| compound | space group | system | method | remark | result |
|---|---|---|---|---|---|
| wurtzite zinc(II) oxide | - | N_O–Ga_Zn center, charge 0, Cs symmetry, local vibrational mode: the 2nd highest of 4 | RPBE at r2SCAN's lattice | its lab check passed, but had no case like this; may lie within the host's longitudinal optical band | harmonic wavenumber 610 1/cm |
| N substituting for O near the a-Al2O3/a-In3GaZn2O8 interface | - | layer: amorphous In3GaZn2O8, distance from interface 1: 6.9 Å, bonded atoms: 1 Ga + 1 In + 2 Zn | HSE06 hybrid DFT | one site in one model; a metastable level; the glass itself may hold the carrier; includes a wider rearrangement of the stack; not converged with the cell's size; its depth differs with its charge; this method missed its lab check; includes rebonding | mass-weighted structural difference between the equilibrium geometries in charge states +5 and +4 22.8 amu^½ Å |
| rutile SnO2 | P42/mnm | Al on Sn's site next to Al on Sn's site, charge 0, spin 1, about C1 symmetry, nucleus: Sn with 6 O at 2.06 to 2.10 Å, 3.54 Å from the atom with the most spin | DD-PBE0 on HSE06 geometries | - | atomic spin population (Voronoi partitioning) -0.001 electrons |
| alpha-quartz silicon dioxide | P3_221, #154 | Li_i–C_O center, M_tot = 1 μ_B at q = 0, M_tot = 0 μ_B at q = -1 | HISS | - | generalised configuration coordinate offset ΔQ between the 0 and -1 charge states 2.02 amu^½ Å; max. atomic displacement, 0/-1 0.15 Å |
| zinc-blende ZnS | F-43m, #216 | H_i–Cl_S center, charge 0, C2v symmetry, local vibrational mode: the 3rd highest of 4, a bend or wag of H across its bonds to Zn and Zn | PBEsol at r2SCAN's lattice | - | harmonic wavenumber for a supercell of 64 lattice sites with single-k-point sampling 641 1/cm |
| rhodium aluminide | Pm-3m, #221 | Ag impurity, rich limits from the elemental reference phases or the onset of spontaneous vacancy formation, neglecting secondary compound phases | PBEsol on r2SCAN geometries | the same calculation in r2SCAN missed its lab check | activation energy for Al-vacancy-mediated diffusion at equilibrium under Rh-rich conditions, referenced to the most stable site 2.77 eV; equilibrium activation energy Q for diffusion via Al vacancies in the Al-rich limit, measured from its lowest-energy site 5.99 eV |
| 4H-silicon carbide | - | P_C–Al_Si center, 4H polytype, charge 0, on the C site with 4 Si at 1.89 Å and the Si site with 4 C at 1.88 to 1.89 Å, atom: C with 3 Si at 1.85 Å and 1 Al at 1.94 Å, 1.9 Å from the defect | r2SCAN meta-GGA | - | C Bader charge q (ground state) -2.79 e; defect-induced change in the Bader charge on carbon -0.06 e |
| amorphous In-Zn mixed oxide with a molar In-to-Zn ratio of 1:1 | - | In atom (bonded to 6 O at 2.12 to 2.27 Å), defect-free quenched configuration #6 | r2SCAN with semicore states | such values missed their lab check, which had only other elements; a learned potential made the glass | ¹¹⁵In nuclear quadrupole coupling constant (C_Q) 108 MHz |
| amorphous multicomponent oxide with In, Ga and Zn cations in a mole ratio of 5:1:6 | - | Zn atom (bonded to 4 O at 1.93 to 2.02 Å), defect-free quenched configuration #7 | LAK on r2SCAN geometries | such values missed their lab check; a learned potential made the glass | zinc-67 quadrupolar coupling C_Q 25.9 MHz |
| Si–N bond cleavage by aqueous OH⁻ in the silicon nitride cluster model Si(NH2)3-NH2 | - | 1 M etchant, 6 more waters treated explicitly, associative channel | r2SCAN-D4/SMD//B3LYP-D4 | this method missed its lab check; in ωB97M-V/SMD it lies below a neighboring minimum, so is no barrier from that side | Gibbs energy ΔG of transition state 2 (transfer of hydrogen) relative to the infinitely separated reactants at 25 °C 15.1 kJ mol⁻¹; relative Gibbs energy of TS3 (Si-N scission and H transfer, 25 °C, separated reactants = 0) 1.9 kJ mol⁻¹ |
| amorphous In-Zn oxide (In:Zn = 2:1) | - | In atom (bonded to 6 O at 2.11 to 2.32 Å), defect-free, quenched sample 4 | r2SCAN with semicore states | such values missed their lab check, which had only other elements; a learned potential made the glass | ¹¹⁵In nuclear quadrupole coupling constant (C_Q) -203 MHz |
| aqueous conversion of [Ba(H2PO4)(H2O)8]⁺ (capped square antiprismatic, singlet, ligand bound by 1 phosphoryl O, protonated at phosphoryl O ×2) to [Ba(H2PO4)(H2O)7]⁺ (dodecahedral, singlet, ligand bound by 1 phosphoryl OH, protonated at coordinated phosphoryl O and phosphoryl O) | - | balanced by liquid water; ligand, in any protonation state: phosphate | PBE0-D3(BJ)/SMD//B3LYP-D4 with no outer waters | not checked against measurements | standard free energy change ΔG° at 25 °C -11.8 kJ mol⁻¹ |
| dissociation of adsorbed (CH3)2NNH2 into CH3N(CH2)NH2* and H* on Ru(0001) bearing 1.3 1,5-cyclooctadiene per nm² | - | 1.59 nm² cell, cod: 1,5-cyclooctadiene | harmonic transition-state theory on RPBE//rev-vdW-DF2 | any barrier to entering the layer is left out; may be too fast, as any rise to the separated fragments isn't counted | log10 of the reactive sticking coefficient at 300 °C, neglecting site blocking by the layer -10.7 |
| amorphous HfO2 with 6.7×10¹⁴ F atoms/cm² | - | etch step *HfF5 + *O + HF(g) + HF(g) → *HfF5-F + *O-H + HF(g) (HF splitting its H-F bond over HfF5 and O, with a second HF as the proton's relay), at a site where one Hf atom starts bonded to F at 1.89, F at 2.06, F at 2.09, F at 2.15, F at 2.16, O at 1.96 Å, 1.19 nm² cell | RPBE//r2SCAN+rVV10 | not checked against measurements; an adsorbed atom ends beneath the surface; one patch of a glass that a learned potential made; one site of one small amorphous model; the surface is metastable, as it has a lower form | best-site net reaction energy including product desorption, relative to the separated reactants -0.21 eV |
| beta-Ga2O3 | C2/m | interstitial H next to interstitial O, net spin 1 μB at charge +2 and 0 μB at charge +1 | HISS | the pair isn't bound at some charges; such values missed their lab check | emission FWHM at 0 K for electron capture in charge state +2 0.66 eV |
| bare Rh(111) surface | - | ordered monolayer of the carboxylic acid C12H22O2 (R-COOH → RCOO* + ½ H2, R = undec-10-enyl), Γ = 4.02 molecules nm⁻², 1/cell | BEEF-vdW on rev-vdW-DF2 geometries | this kind of calculation missed its lab check; such changes were mostly too negative | work function change upon coating -0.96 eV |
| C on O's site with added H near the interface of amorphous Al2O3 on bixbyite In2O3(001) | - | 2.5 Å into the bixbyite In2O3 from interface 1 | HSE06 hybrid DFT | one site in one model; one charge is only metastable; the passivant doesn't stay bonded at the defect; includes a wider rearrangement of the stack; an unsure charge correction; its depth differs with its charge; this method missed its lab check | +7/+5 ionization level above the VBM of bixbyite In2O3 2.93 eV |
| GaSb (F-43m) with O on 6.25% of the Sb sites (1.1×10²¹ cm⁻³) | - | periodic array of neutral dopants, at the undoped r2SCAN+rVV10 lattice, site symmetry 3m, no spin-orbit coupling | TASK on r2SCAN geometries | not checked against measurements; another form is close in energy, and other methods may prefer it; its carriers are neither clearly free nor bound | energy of the L valley above the CBM (undoped) 0.225 eV; conduction valley offset ΔEΔ from the band edge at k/kX = 0.81 in the undoped crystal 0.683 eV |
| NiCl2 adsorbed on Ni/Si-terminated NiSi(010) (axes b < a < c) | - | - | rev-vdW-DF2 | some starts fell apart, so it may be short-lived | minimum bond length from adsorbed-species nickel to surface silicon 2.24 Å; shortest Ni-Ni bond length at the adsorbate/surface interface 2.51 Å; minimum bond length from adsorbed-species chlorine to surface silicon 2.19 Å; minimum bond length from adsorbed-species chlorine to surface nickel 2.29 Å; r_max(Ni–Cl), adsorbate-internal bonds 2.58 Å |
| rhombohedral yttrium oxyfluoride | R-3m, #166 | substitutional vanadium on the Y site | HSE06 hybrid DFT | a charge may not be stable; the carriers may be the host's own; this method missed its lab check | lowest charge state that is stable -3 e |
| amorphous Ga-Zn mixed oxide with a molar Ga-to-Zn ratio of 1:5 | - | Zn atom (bonded to 4 O at 1.95 to 2.00 Å), defect-free quenched configuration #6 | LAK on r2SCAN geometries | such values missed their lab check; a learned potential made the glass | zinc-67 quadrupolar coupling C_Q 16.6 MHz |
| HZO | Pc, #7 | Sr_Hf–N_O center, polar orthorhombic phase, Hf and Zr in alternate (001) planes, charge 0, spin 1/2, on the O site with 2 Hf and 1 Zr at a mean 2.11 Å, about C1 symmetry, nucleus: O with 1 N at 1.38 Å, 2 Zr at 2.26 to 2.35 Å and 2 Hf at 2.37 to 2.64 Å, 1.38 Å from the atom with the most spin | HSE06 hybrid DFT | - | p-orbital spin population in the atom's PAW sphere 0.114 electrons |
| amorphous multicomponent oxide with In, Ga and Zn cations in a mole ratio of 2:1:3 | - | In atom (neighbours O at 2.09, 2.20, 2.24, 2.27 and 2.31 Å; nearest metal Zn at 2.96 Å; 1.83 Å from the defect) at an O vacancy with one H 2.1 Å away (charge 0; as H on metal; the missing O was bonded to 2 In, 1 Ga and 1 Zn; the metals nearest to the vacant site are In at 1.7 Å, In at 1.8 Å, Ga at 2.5 Å, Zn at 2.6 Å and Zn at 3.2 Å) | LAK on r2SCAN geometries | not checked against measurements; a learned potential made the glass; the isotropic part lacks core polarization; this form is never the stable one in HSE06 | ¹¹⁵In hyperfine tensor average (Axx + Ayy + Azz)/3 1386 MHz; ¹¹⁵In hyperfine coupling tensor principal component (smallest in magnitude) 1317 MHz; ¹¹⁵In HFCC (intermediate-magnitude principal component) 1321 MHz; largest-magnitude principal value of the ¹¹⁵In hyperfine tensor 1519 MHz |
| elementary step N2H4* → NH2NH* + H* on EtCp-covered Mo(110) (2.3 EtCp nm⁻²) | - | simulation cell of 1.75 nm² in the surface plane | harmonic transition-state theory on r2SCAN+rVV10//rev-vdW-DF2 | the same calculation in rev-vdW-DF2 missed its lab check on clean surfaces' barriers | log10 of the forward rate constant in s⁻¹ at 200 °C 9.4; log10 of the forward rate constant in s⁻¹ at 300 °C 10.0; log10 of the forward rate constant in s⁻¹ at 400 °C 10.5; log10 of the backward rate constant in site⁻¹ s⁻¹ at 300 °C and unit coverages -3.3 |